According to ωB97X-D3(BJ), the gas-phase oxidative addition of HCl to Ir(acac) to give IrH(acac)Cl (acac: acetylacetonate) has a Hirshfeld charge on the Ir in the product of 0.29 e.
At the ωB97X-D3(BJ) level, the formation of IrH(CH2CHCH2)(SiH3)(CO)3 from Ir(CH2CHCH2)(CO)3 and SiH4 by gas-phase oxidative addition shows a Hirshfeld charge on the Ir in the product of 0.04 e.